| Formula | Space group | Case | Method | Remark | Computed bandgap energy [eV] |
|---|---|---|---|---|---|
| Hf3ZrSSe7 | Cm | sheet, 1 layer | DFT-PBE | - | 0.53 |
| lead sulfite | P2$_1$/m | - | HSE06@PBE | - | 4.37 |
| ScYN$_2$(110) slab | P4/mmm | 14.2 Å thick film | WC | doubtful: the gap is so narrow that the bands may be crossed or inverted | 0.02 |
| Mg$_2$PCl(11$\bar{2}$0) slab | P$\bar{6}$m2 | 6.7 Å thick film | DFT-PBEsol | - | 1.58 |